DFT results

| formula | symmetry | system | method | remark | result |
|---|---|---|---|---|---|
| Si(001) with an overlayer of SiO2 (model 2) | - | O atom (bonded to 2 Si at 1.62 to 1.64 Å with an angle of 144°; 3.5 Å from the defect's centre; 2.8 Å into the Si from the interface) at a regular Si-Si bond with added H (charge 0; spin moment 1 μB; 1.8 Å into the Si from the interface) in a stack | PBEsol ΔSCF on HSE06 geometries | atoms' shifts narrowly missed their lab check; one small model of the interface; atoms move off their sites; the passivant doesn't stay bonded at the defect; the named bond stays whole, and another breaks | O 1s core-level shift in the initial-state approximation, with respect to the same atom in the absence of the defect -0.39 eV; core-hole screening contribution to the O 1s shift with respect to the same atom in the absence of the defect 0.29 eV |
| Mo5Si3 | I4/mcm, tetragonal | hop of a host Si atom into an adjacent Si vacancy, Si(8h) → Si(4a) jump, length 3.79 Å, vector (-0.17, -0.33, 0.25) in fractional coordinates | r2SCAN | not checked against measurements | forward hop barrier 5.72 eV; backward hop barrier 5.13 eV |
| bare Ru(0001) | - | C atom (bonded to 3 H and N; one of 8 alike) of intact adsorbed Zr(NMe2)4, coverage 0.99 per nm² | r2SCAN+rVV10 | - | shortest C-H bond distance 1.09 Å; longest C-H bond distance 1.11 Å; length of the C–N bond 1.46 Å; vertical position with respect to the top non-H surface atom prior to adsorption 2.8 Å |
| a-InGaZnO (In:Ga:Zn = 1:1:2) | - | In atom (bonded to 5 O; 2.84 Å from the defect) at interstitial H (charge +1; as a hydroxyl; nearest metals Ga at 2.4 Å, Ga at 2.6 Å, In at 2.8 Å, Zn at 3.1 Å and In at 3.3 Å) | r2SCAN | such values missed their lab check, which had only other elements; a learned potential made the glass | C_Q(¹¹⁵In) 297 MHz; EFG asymmetry parameter η 0.52 |
| C15 ScAl2 | Fd-3m | - | optB88-vdW//rev-vdW-DF2 | - | formation enthalpy at 298 K including harmonic vibrational contributions -0.504 eV/atom |
| gas-phase dissociation InMeI → InMe + I | - | - | r2SCAN-D4//ωB97X-D3(BJ) | not checked against measurements | BDE at 0 K 1.89 eV |
| HfO2/SiO2 (both amorphous) between (001)-oriented TiN electrodes with O added at an areal density of 1.7 nm⁻² | - | Si atom (bonded to 4 O at 1.63 to 1.67 Å; 2.3 Å from the defect's centre; 3.5 Å into the amorphous SiO2 from the electrode's outer plane) at interstitial H (2.3 Å into the amorphous SiO2 from the electrode's outer plane) in a stack | r2SCAN ΔSCF | atoms' shifts narrowly missed their lab check; one small model of the interface; the shift's zero is unsure by a few tenths of an eV; the frozen core made Si's shifts 12% too large in test molecules | Si 2p core-level shift (CLS) referenced to the average binding energy 3 to 5.5 Å from the metal in amorphous SiO2 with the defect absent 0.73 eV |
| adsorbed NCCHO on Cu(111) | - | - | rev-vdW-DF2 | - | d_min(N–Cu), adsorbate N to surface Cu 1.95 Å; d_min(C–Cu), adsorbate C to surface Cu 2.02 Å; N–C bond length in the adsorbate 1.26 Å; adsorbate C–C bond length 1.47 Å; C–H bond length in the adsorbate 1.11 Å; C–O bond length in the adsorbate 1.23 Å |
| clean (-111)-oriented monoclinic ZrO2 surface | - | surface Zr atom (bonded to 6 O, and to O of the adsorbate; 1.3 Å below the adsorbate-free surface's top heavy atom; one of 2 alike) beside reacted HCOOH (split into CHO2 (on Zr) and H (on O)), adsorption density 0.75 nm⁻² | HSE06 ΔSCF on r2SCAN+rVV10 geometries | its lab check passed, but had no case like this; its calibration, in a metal, may not carry over; other products may be lower; less sure for a transition metal in a compound | Zr 3d5/2 core-electron binding energy (CEBE) from the adsorbate-free substrate's vacuum level on a scale anchored to one measured line 186.85 eV |
| SiIN(C(CH3)(NCH(CH3)2))(CH(CH3)2)* → iPr-amd* + SiI* on the Si-terminated NiSi2(111) surface | - | iPr-amd: N,N'-diisopropylacetamidinate | rev-vdW-DF2 | the surface itself rearranges; a lower path, on which other bonds change too, may exist | N-Si bond length in the transition state (breaking bond) 2.62 Å; magnitude of the imaginary frequency at the transition state in the rigid-slab approximation 111 1/cm; net adsorbate charge at the transition state from Bader analysis -0.68 e; zero-point energy correction to the forward activation energy -0.05 eV |
| cluster of 4 Nb atoms on the bare TiN(100) surface | - | most stable three-dimensional or standing geometry | r2SCAN+rVV10 | - | shortest Nb-Nb distance in the cluster 2.53 Å; closest contact with a surface N atom 2.11 Å; cluster charge by Bader (QTAIM) partitioning 0.74 e; cluster net spin magnetic moment from Hirshfeld analysis 1.7 Bohr magnetons; cluster–support adhesion energy, E_adh (gas-phase cluster fixed in the adsorbed geometry as reference, positive for binding) 5.45 eV |
| AlN(0001) surface terminated by NH2 on three quarters of the top Al and by NH3 on the remaining quarter | - | bis(tert-butylimido)bis(dimethylamido)molybdenum adsorbed, supercell area 1.00 nm², p_gas = 10 Pa | transition-state theory on r2SCAN+rVV10 | not checked against measurements; crowded by its periodic images; the polar slab has an unscreened field | log10 of the equilibrium fractional coverage of the molecular (non-dissociated) precursor state at 250 °C, ignoring its reactions -6.4 |
| ZnInGaO4 | R3m, rhombohedral | As_Zn defect, modeled as ordered, charge state q = +1 | r2SCAN | - | on-site force constant of As along the softest direction 18.0 eV/Å²; middle eigenvalue of the on-site force-constant matrix of As 18.3 eV/Å²; largest eigenvalue of the on-site force-constant matrix of As 21.5 eV/Å² |
| non-crystalline Ga-Zn oxide of metal composition Ga:Zn = 1:2 | - | O atom (neighbours Ga at 1.87 Å (which has 4 O), Ga at 1.88 Å (4 O), Ga at 1.99 Å (4 O); 2.62 Å from the defect) at an O vacancy (charge +1; the missing O was bonded to 1 Ga and 2 Zn; nearest metals Ga at 1.8 Å, Zn at 2.1 Å, Zn at 2.3 Å, Zn at 3.2 Å and Ga at 3.4 Å) | HSE06 on r2SCAN geometries | not checked against measurements; a learned potential made the glass; it may ionize in a larger cell; this form is never the stable one in HSE06 | ¹⁷O isotropic hfcc -124 MHz; principal ¹⁷O hyperfine coupling constant of smallest magnitude -114 MHz; ¹⁷O hyperfine coupling Ayy (intermediate-magnitude principal value) -114 MHz; principal value of A(¹⁷O) with the largest magnitude -144 MHz |
| iPrOH adsorbed on amorphous HfO2 with 6.7 OH per nm² | - | molecularly adsorbed at 0.84 per nm² | RPBE-D3//r2SCAN+rVV10 | not checked against measurements; one small patch, and a learned potential made the glass | E_ads (negative for stable adsorption) -1.07 eV |
| the gas-phase dissociative ionization e⁻ + WOI2 → WOI⁺ + I + 2 e⁻ | - | - | ωB97M-V//ωB97X-D3(BJ) | not checked against measurements | thermochemical threshold at 0 K 11.52 eV |
| ZnCl2 adsorbed on Ir(111) | - | - | detailed balance with unit sticking on RPBE//rev-vdW-DF2 | the same calculation in rev-vdW-DF2 missed its lab check on binding energies | base-10 logarithm of the desorption rate constant in s⁻¹ at 200 °C 10.4; base-10 logarithm of the desorption rate constant in s⁻¹ at 300 °C 11.3; base-10 logarithm of the desorption rate constant in s⁻¹ at 400 °C 11.9 |
| Si28B6P4O75 model of BPSG with three B and two P for every 14 Si | - | reaction B-O + H2 → B-H + H-O of one molecule with one B-O bond, one representative 1.35 Å B–O bond in a 149° B–O–Si linkage, with 3 O ligands on the attacked B and 1 B and 1 Si on the leaving O | PBE0-D3(BJ) on r2SCAN+rVV10 geometries | barely checked against measurements; the glass is a bond-switching model; probably about 0.2 eV too low, to judge by coupled cluster on molecules; the attacked bond doesn't fully break | energy of the activated complex relative to the free gas and the bare glass 2.09 eV; E_act with respect to the molecule's most favorable state next to the bond 2.20 eV |
| amorphous Ga-Zn oxide (Ga:Zn = 2:1) | - | O vacancy (charge +1; the missing O was bonded to 3 Ga; nearest metals Ga at 1.5 Å, Ga at 2.2 Å, Ga at 2.6 Å, Zn at 3.3 Å and Ga at 3.3 Å) | LAK on r2SCAN geometries | not checked against measurements; a learned potential made the glass; this form is never the stable one in HSE06 | RMS field spread σB of the whole In, Ga and H EPR hyperfine pattern about its center of gravity 70.8 mT; root-mean-square width of the entire electron spin resonance spectrum arising from indium, gallium and hydrogen hyperfine interactions (neglecting the nucleus that broadens it most) 33.7 mT; spin-density participation ratio normalised to a cell of about 170 atoms 0.047 |
| a-InGaZnO (In:Ga:Zn = 10:1:1) | - | In atom (bonded to 5 O; to 6 O without the defect; 2.61 Å from the defect) at interstitial H (charge +1; as a hydroxyl; nearest metals In at 2.5 Å, In at 2.6 Å, In at 2.6 Å, In at 2.9 Å and In at 3.1 Å) | r2SCAN | not checked against measurements; a learned potential made the glass; without the cell's charged background, about 0.2 eV higher per unit of positive charge; with the core hole its sign may differ | initial-state ΔBE(In 1s) vs. the In mean in the defect-free film 0.15 eV; In 1s BE shift (initial state only, same atom, defective minus pristine) 0.16 eV |
| gas-phase insertion Pt(CH3)2(cod) + SiCl2 → Pt(SiCl2CH3)(CH3)(cod) | - | cod: 1,5-cyclooctadiene | ωB97X-D3(BJ) | - | activation entropy at 298 K and 1 bar relative to the separated reactants on the singlet surface -194.0 J/(mol K); change in zero-point energy on going from the free reactants to the singlet transition state 7.5 kJ/mol |
| aqueous half-reaction [Cu(NH3)3(H2O)2]²⁺ + e⁻ ⇌ [Cu(NH3)3]⁺ + 2 H2O | - | - | r2SCAN-D4/SMD//B3LYP-D4 with no outer waters and a literature proton hydration energy | the same calculation in ωB97M-V/SMD missed its lab check; the method's mean absolute error on like measurements is 0.26 V | standard reduction potential E° versus the standard hydrogen electrode 0.10 V |
| CH3C(CH)(CH3)NH2 adsorbed on Co(0001) | - | - | rev-vdW-DF2 | - | net charge of the adsorbed species by Bader analysis -0.38 e; adsorption-induced work function shift Δφ for a surface area of 0.85 nm² per adsorbate -1.33 eV; highest harmonic wavenumber of the adsorbate 3405 1/cm |
| atomic F on the Si-terminated C54-TiSi2(111) surface | - | axes a < b < c, the most weakly bound atom of an adsorbed layer of 4.4 F atoms/nm² (3 per cell), with the others left on the surface, most stable site | rev-vdW-DF2 | the clean surface is partly reconstructed; metastable, as a structure with another adatom moved lies lower | smallest of the three fluorine vibration frequencies in the rigid-lattice approximation 46 1/cm; F vibrational frequency (second highest of three modes, frozen lattice) 107 1/cm; vibrational wavenumber of F in the frozen host (highest of its three modes) 601 1/cm |
| interstitial N in a TiN(001)/m-ZrO2(010)/TiN(001) stack | - | interface #1, 2.0 Å from the electrode's outermost atomic layer, 9.2×10¹³/cm² | LAK | one site in one model; the defect moves or rebonds away from this site | change in the electrode's Bader electron count caused by the defect -1.15; net atomic charge of N from Bader analysis -1.69 e |
| α-cristobalite SiO2(101) with 4.9 Si-CH3 per nm² | - | F atom (in ClF, which has no bond to the surface; bonded to Cl) of reacted ClF3 (split into ClF (with no bond to the surface), CH3F (with CH3 from the slab, with no bond to the surface) and F (on Si)), coverage 0.61 per nm² | HSE06 ΔSCF on r2SCAN+rVV10 geometries | its lab check passed, but had no case like this; other products may be lower; less sure, as electrons probably drifted into a level that the hole pulls down | F 1s core-electron binding energy (CEBE) from the adsorbate-free substrate's vacuum level on a scale anchored to one measured line 692.12 eV |
| SeO2F2 → SeOF2 + O (gas phase) | - | - | PBE0-D3(BJ)//ωB97X-D3(BJ) | not checked against measurements | BDE at 0 K 2.10 eV |
| gas-phase ion-pair formation e⁻ + CoCp(CO)(N2) → CoCp(N2)⁻ + CO⁺ + e⁻ | - | - | ωB97M-V//ωB97X-D3(BJ) | not checked against measurements; the double hybrid and the other functionals disagree; a ground state's spin is unsure; spin-contaminated | thermochemical threshold at 0 K 14.79 eV |
| SrCu4As2 | R-3m, rhombohedral | cell and coordinates from the r²SCAN meta-GGA | PBEsol + Boltzmann transport with a constant mean free path | not checked against measurements | three-axis-averaged transverse orbital Δρ/ρ(0) at Bℓ = 100 T nm (ℓ the mean free path) 1.3 %; three-axis-averaged transverse orbital Δρ/ρ(0) at Bℓ = 1000 T nm (ℓ the mean free path) 39 %; three-axis-averaged longitudinal orbital magnetoresistance at Bλ = 100 T·nm 0.58 %; three-axis-averaged longitudinal orbital magnetoresistance at Bλ = 1000 T·nm 19 % |
| TiB2 | P6/mmm, hexagonal | Ni diffusion by exchange with a vacancy, on the Ti sublattice, in a pair with one Ti vacancy | r2SCAN | - | Bader charge on Ni at the saddle point 0.15 e; transition-state nickel magnetic moment 0.0 Bohr magnetons; defect relaxation volume in the saddle-point configuration 3.5 Å^3; d_min(Ni-B) at the TS 2.10 Å; d_min(Ni-Ti) at the TS 2.55 Å |
| a-Si3N4 (F: 4.3 nm⁻², NH: 4.3 nm⁻²) | - | RuO4 adsorbed, cell footprint 1.16 nm² | transition-state theory on HSE06-D3(BJ)//r2SCAN+rVV10 | not checked against measurements; one patch of a glass that a learned potential made; the slab has a lower form | Arrhenius desorption activation energy of the intact molecule at 250 °C 0.52 eV; 150 °C rate constant for desorption as the intact molecule, as log10(k/s⁻¹) 9.0; 250 °C rate constant for desorption as the intact molecule, as log10(k/s⁻¹) 10.2; 350 °C rate constant for desorption as the intact molecule, as log10(k/s⁻¹) 11.0; 450 °C rate constant for desorption as the intact molecule, as log10(k/s⁻¹) 11.5 |
| Ca and Ti co-doped wurtzite GaN (12.5% and 12.5% of cation sites, respectively) | - | σ = 0, single SQS configuration, Ga36Ca6Ti6N48 | PBEsol | not checked against measurements | lattice constant a 3.275 Å; c-axis lattice constant 5.223 Å |